{"formula": "Sb2 cluster on H-terminated Si(111) (one H per top Si atom)", "case": "putative global minimum, unreacted with the surface", "xc": "HSE06+D3(BJ)//r2SCAN+rVV10", "remark": "the same calculation in r2SCAN+rVV10 missed its lab check; rests on an intact structure that is metastable against reacting with the surface", "binding energy per atom against isolated adatoms (positive if bound) [eV]": 1.32, "energy to detach one atom as an isolated adatom [eV]": 2.64, "binding energy per atom against free atoms (positive if bound) [eV]": 1.61}